Computed values

Al4CO4 in Cmc21, +2.25% shear strain between [010] and [100]
functional: LAK
remark: doubtful
hole mass (harmonic mean over directions): 6.176 m_e